Calculated properties

Crystal, System, Functional, Remark, Isotropic component of the aluminum-27 hyperfine interaction [MHz], b(²⁷Al) = (A_∥ − A_iso)/2 [MHz]
aluminium nitride, "W_Al center, charge 0, spin 3/2, about Cs symmetry, nucleus: Al with 4 N at 1.86 to 1.90 Å, 3.31 Å from the atom with the most spin, mean of 2 alike", r2SCAN on HSE06 geometries, the ground state is unsure; the isotropic part lacks core polarization, 6.82, 0.48